Calculated properties

| Compound | System | Theory | Spin-up minus spin-down electron count in the atom's Voronoi cell [electrons] |
|---|---|---|---|
| wurtzite GaN | N_{i}-Si_{Ga}, charge +1, spin 1/2, about Cs symmetry, nucleus: Si with 4 N at 1.69 to 1.78 Å, part of the defect, 2.61 Å from the atom with the most spin | r²SCAN on HSE06 geometries | 0.031 |